Compound, Space group, System, Method, Remark, Result
BN, F-43m, "Fe on B's site, in its lowest form at each charge", DD-r²SCAN, not checked against measurements, "isotropic principal value of the elastic dipole (positive if it expands the crystal) (charge -1, Fermi level at the valence band top) 27.8 eV"
face-centered cubic Ag, -, vanadium substitutional, r2SCAN, the same calculation in PBEsol missed its lab check, isotropic principal value of the elastic dipole (positive if it expands the crystal) -0.5 eV
cubic BAs, -, "cobalt-on-boron substitution, most stable geometry for each charge state", HSE06, not checked against measurements, "isotropic principal value of the elastic dipole (positive if it expands the crystal) (charge -1, Fermi level at the valence band top) 11.8 eV"
zinc-blende GaP, F-43m, "Cu on Ga's site, in its lowest form at each charge", HSE06, not checked against measurements, "isotropic principal value of the elastic dipole (positive if it expands the crystal) (charge -2, Fermi level at the valence band top) -2.5 eV"
rock-salt MgO, -, "yttrium-on-magnesium substitution, most stable geometry for each charge state", DD-r²SCAN, not checked against measurements, "isotropic principal value of the elastic dipole (positive if it expands the crystal) (charge +1, Fermi level at the valence band top) 14.4 eV"
diamond cubic Si, -, "cadmium substitutional, most stable geometry for each charge state", r2SCAN, the spin is unsure, "isotropic principal value of the elastic dipole (positive if it expands the crystal) (charge +1, Fermi level at the valence band top) 6.5 eV"
CaF2-type NiSi₂, -, tin-on-nickel substitution, r2SCAN, not checked against measurements, isotropic principal value of the elastic dipole (positive if it expands the crystal) 28.3 eV
Al, Fm3̄m, "hydrogen at an interstitial site, in the energetically most favorable arrangement on its migration route", PBEsol, a rival form or path lies close; this method missed its lab check, isotropic principal value of the elastic dipole (positive if it expands the crystal) 2.2 eV
Mo, Im-3m, Au on Mo's site, PBEsol, this method missed its lab check, isotropic principal value of the elastic dipole (positive if it expands the crystal) 2.6 eV
3C-SiC, -, "boron-on-silicon substitution, most stable geometry for each charge state", DD-r²SCAN, not checked against measurements, "isotropic principal value of the elastic dipole (positive if it expands the crystal) (charge -1, Fermi level at the valence band top) -8.7 eV"
B2 NiAl, Pm3̄m, tantalum-on-aluminum substitution, PBEsol, not checked against measurements, isotropic principal value of the elastic dipole (positive if it expands the crystal) 7.0 eV
rock-salt TiN, Fm-3m, Cl on N's site, RPBE, not checked against measurements, isotropic principal value of the elastic dipole (positive if it expands the crystal) 21.1 eV
fcc Ir, Fm3̄m, "vacancy, in the energetically most favorable arrangement on its migration route", r2SCAN, the same calculation in PBEsol missed its lab check, isotropic principal value of the elastic dipole (positive if it expands the crystal) -12.7 eV
body-centered cubic W, -, gallium substitutional, r2SCAN, the same calculation in PBEsol missed its lab check, isotropic principal value of the elastic dipole (positive if it expands the crystal) -2.5 eV
rock-salt TaC, Fm-3m, Cl on C's site, RPBE, not checked against measurements, isotropic principal value of the elastic dipole (positive if it expands the crystal) 24.5 eV
bcc Ta, -, vacancy, PBEsol, this method missed its lab check, isotropic principal value of the elastic dipole (positive if it expands the crystal) -10.1 eV
rock-salt ZrN, -, boron-on-nitrogen substitution, PBEsol, not checked against measurements, isotropic principal value of the elastic dipole (positive if it expands the crystal) 7.7 eV
α-Ti, P6₃/mmc, silicon substitutional, r2SCAN, the same calculation in PBEsol missed its lab check, isotropic principal value of the elastic dipole (positive if it expands the crystal) -5.3 eV
Nb, Im-3m, Pd on Nb's site, r2SCAN, the same calculation in PBEsol missed its lab check, isotropic principal value of the elastic dipole (positive if it expands the crystal) -4.5 eV
rock-salt TiC, -, indium-on-titanium substitution, r2SCAN, not checked against measurements, isotropic principal value of the elastic dipole (positive if it expands the crystal) 12.1 eV
CsCl-type RuAl, -, tungsten-on-ruthenium substitution, r2SCAN, not checked against measurements, isotropic principal value of the elastic dipole (positive if it expands the crystal) 6.1 eV
zinc-blende Si₀.₅Ge₀.₅, -, "iridium-on-silicon substitution, ordered phase of the alloy, minimum-energy defect configuration at each q", r2SCAN, not checked against measurements, "isotropic principal value of the elastic dipole (positive if it expands the crystal) (charge +1, Fermi level at the valence band top) 0.0 eV"
C, Fd3̄m, "silver substitutional, most stable geometry for each charge state", DD-r²SCAN, -, isotropic principal value of the elastic dipole (positive if it expands the crystal) (charge 0) 40.6 eV
zinc-blende InP, F4̄3m, "germanium at an interstitial site, in the energetically most favorable arrangement on its migration route", r2SCAN, this method missed its lab check, "isotropic principal value of the elastic dipole (positive if it expands the crystal) (charge +2, Fermi level at the valence band top) 10.6 eV"
Rh, Fm-3m, Re on Rh's site, r2SCAN, the same calculation in PBEsol missed its lab check, isotropic principal value of the elastic dipole (positive if it expands the crystal) 1.4 eV
diamond-cubic Ge, Fd3̄m, "helium at an interstitial site, in the energetically most favorable arrangement on its migration route", HSE06, the same calculation in r2SCAN missed its lab check, isotropic principal value of the elastic dipole (positive if it expands the crystal) (charge 0) 2.0 eV
CaF2-type CoSi₂, -, tin-on-cobalt substitution, PBEsol, not checked against measurements, isotropic principal value of the elastic dipole (positive if it expands the crystal) 24.1 eV
fcc Au, -, copper substitutional, r2SCAN, the same calculation in PBEsol missed its lab check, isotropic principal value of the elastic dipole (positive if it expands the crystal) -4.9 eV
Pt, Fm-3m, Zn on Pt's site, RPBE, the same calculation in PBEsol missed its lab check, isotropic principal value of the elastic dipole (positive if it expands the crystal) -2.4 eV
CaF₂, Fm3̄m, "vacant calcium site, most stable geometry for each charge state", DD-r²SCAN, not checked against measurements, "isotropic principal value of the elastic dipole (positive if it expands the crystal) (charge -2, Fermi level at the valence band top) 10.3 eV"